DFT results

- amorphous InGaZnO4 with a low mass density of 5.24 g cm⁻³, Ga atom (bonded to 5 O; 3.66 Å from the defect) at an O vacancy holding one H (charge +1; as H on metal; the missing O was bonded to 1 Ga and 2 Zn; nearest metals Ga at 1.6 Å, Zn at 2.0 Å, Zn at 2.1 Å, Zn at 3.4 Å and Ga at 3.6 Å): LAK on r2SCAN geometries (remark: such values missed their lab check; a learned potential made the glass; the sign means little, as η is near 1) C_Q (e²qQ/h) of ⁷¹Ga -12.4 MHz